According to PW91, ordered Cd$_{0.5}$Zn$_{0.5}$Te$_{0.75}$Se$_{0.25}$ (R3m) has an electron effective mass of 0.08 m_0.
At the DFT (r2SCAN) level, Ca1 O6 Pb2 W1 (I4/m) shows an electron effective mass of 0.85 m_0.
According to DFT (PBE), ordered Mg$_{0.5}$Zn$_{0.5}$Se (P3m1) has an electron effective mass of 0.13 m_0.
According to DFT-LDA, S1 Se1 W1 (R3m) has an electron effective mass of 0.49 m_0.
According to PBE+D3(BJ), O1 Sn1 (Pmn2$_1$) has an electron effective mass of 0.31 m_0.
At the LAK level, O9 Pb3 Sn2 Zr1 (Amm2) (remark: doubtful) shows an electron effective mass of 0.48 m_0.
According to DFT (PBEsol), Cd6Te5Se (Cm) has an electron effective mass of 0.06 m_0.
At the PBE+D3(BJ) level, Br8 Cd1 Li3 Na3 (C2/m) shows an electron effective mass of 0.39 m_0.